First-principles data

* Be1 Hg1 Te2 (space group I$\bar{4}$2d), Be$_\text{i}$: r2SCAN+rVV10 with HSE06 band edges (remark: further charges may be stable) (2+/0) thermodynamic transition level above the valence band edge 0.74 eV, (2+/0) thermodynamic transition level below the conduction band edge 1.17 eV
* As1 In1 S3 (space group Pnma), S$_\text{i}$: r2SCAN+rVV10 with HSE06 band edges (remark: further charges may be stable) zero-phonon energy for electron capture at a centre of charge +1 0.97 eV, structural relaxation energy after a defect of charge +1 captures an electron 0.33 eV, mean phonon energy ħω for electron capture at q = +1 34 meV, lower bound on the electron–phonon coupling strength (Huang–Rhys S) for electron capture at defect charge +1 9.6, classical CC-diagram barrier to nonradiative electron trapping by a defect of charge +1 0.32 eV, PL peak position for radiative electron capture by the +1 charge state 0.65 eV